Simulation summary

DFT-HSE06 predicts that YKO2 (#194) (at 10 GPa) has a unit-cell parameter a of 3.360 Å, a c lattice constant of 11.94 Å, a calculated density of 4.554 g/cm^3, a mean nearest-neighbor separation of 2.358 Å and an average nearest-neighbor distance at the 6-coordinate Y site of 2.253 Å. DFT-HSE06 predicts that Tl2Te (P-3m1) (+3% biaxial strain in the (0001) plane) (remark: doubtful: two programs disagree under PBEsol) has a unit-cell parameter a of 4.958 Å. DFT-r2SCAN predicts that InZr3N (#221) has a unit-cell parameter a of 4.509 Å, a calculated density of 7.291 g/cm^3, a mean nearest-neighbor separation of 2.441 Å, a minimum distance from N to its nearest neighbors of 2.254 Å and a distance from nitrogen to the furthest atom in its first coordination sphere of 2.254 Å. DFT-r2SCAN gives In2Cu2Au7 (#71) (-1.5% biaxial strain in the (001) plane) a unit-cell parameter a of 3.704 Å, a cell parameter along the b axis of 7.999 Å, a c lattice constant of 13.15 Å, a calculated density of 14.80 g/cm^3, a mean nearest-neighbor separation of 2.719 Å and a minimum distance from In to its nearest neighbors of 2.812 Å.